DFT results

With HSE06 on r2SCAN geometries, we obtain for a Ga atom (neighbours O at 1.90, 1.91 and 1.97 Å; nearest metal Zn at 2.87 Å; 4.04 Å from the defect) with the most spin in its sphere at an O vacancy holding one H (charge 0; as H on metal; the missing O was bonded to 2 Ga and 1 Zn; nearest metals Ga at 1.8 Å, Ga at 1.8 Å, Zn at 2.2 Å, Ga at 3.0 Å and Zn at 3.1 Å) in gallium zinc oxide (amorphous, 2 Ga per 1 Zn) (remark: a learned potential made the glass; this form is never the stable one in HSE06) a spin-up minus spin-down s-electron count in the atomic PAW sphere of 0.215 electrons, a spin-up minus spin-down p occupancy of the atom's PAW sphere of 0.129 electrons and a n_d↑ − n_d↓ in the atom's PAW sphere of 0.000 electrons.